Crystal	Space group	System	Theory	Remark	Result
HgAg2	Immm	-	r²SCAN	-	elastic shear modulus 19 GPa; elastic modulus 53 GPa
GaMnBiO5	P-1	-	r2SCAN+U	-	E_f -1.79 eV per atom
YGe3	Cmcm	-	LDA	-	atomic volume 19.5 Å^3/atom
Sn3As4	P-43m	temperature: 300	r²SCAN	-	c-axis lattice thermal conductivity at 300 K from the Boltzmann transport equation with r2SCAN 9.81 W/mK
SnZrO4	P2/c	-	DD-RSH-CAM with spin-orbit coupling	-	computed energy band gap 5.20 eV
BONH2	P1	-	r2SCAN, static, by perturbation theory	-	maximum static SHG coefficient for parallel polarizations 2.23 pm/V; static Kurtz–Perry effective NLO coefficient dKP 1.63 pm/V
Mg2Tm5S8	I4/mmm	-	r²SCAN	-	absolute reflectance anisotropy between polarizations at 555 nm 4 points
NbMnLaSrO6	Pc	-	HSE	without scattering by spins	a-axis lattice thermal conductivity at 300 K (BTE, HSE06) 2.77 W/mK; κ_lat along the b axis at 300 K from the phonon Boltzmann equation in HSE06 2.24 W/mK; c-axis lattice thermal conductivity at 300 K from the Boltzmann transport equation with HSE06 2.71 W/mK; average isotopically pure lattice thermal conductivity at 300 K (BTE, HSE06) 2.60 W/mK; highest principal lattice thermal conductivity at 300 K from the Peierls–Boltzmann equation with the HSE06 hybrid functional 2.87 W/mK
CaRe2O8	P213	-	HSE	-	computed energy band gap 5.86 eV
CsBaP	Pbcn	temperature: 300	r2SCAN+rVV10	-	κL along the highest-κ direction at 300 K (r2SCAN, BTE) 0.73 W/mK; direction-averaged phonon thermal conductivity of the isotopically pure crystal at 300 K from the Boltzmann transport equation with r2SCAN 0.61 W/mK; four-phonon (4ph) share of scattering among the phonons responsible for heat transport at 300 K from the Peierls–Boltzmann equation in r2SCAN 18.7 %; Λ at κ_cum/κL = 0.5 (r2SCAN phonon BTE, 300 K) 9.8 nm; κL along a at 300 K (BTE, r2SCAN) 0.52 W/mK; κL along b at 300 K (r2SCAN, phonon BTE) 0.58 W/mK
Nb2Ta2Cu2O11	C2/c	temperature: 300	r2SCAN+U	-	maximum directional κL at 300 K from the r2SCAN+U phonon Boltzmann transport equation 3.19 W/mK; average lattice thermal conductivity of the isotopically pure crystal at 300 K (BTE, r2SCAN+U) 2.40 W/mK; 4-phonon to total scattering rate ratio τ_4ph⁻¹/τ_tot⁻¹ for heat-carrying modes (phonon BTE, r2SCAN+U, 300 K) 16.4 %; mean free path at which the normalized cumulative κph reaches 0.5 at 300 K in r²SCAN+U BTE calculations 6.8 nm; r2SCAN+U phonon thermal conductivity in the a direction at 300 K from Boltzmann transport theory 2.07 W/mK; κ_lat,b (300 K, BTE, r²SCAN+U) 1.92 W/mK
Be2ZnO3	Imm2	temperature: 300	r²SCAN	-	c-axis lattice thermal conductivity at 300 K from the Boltzmann transport equation with r2SCAN 37.60 W/mK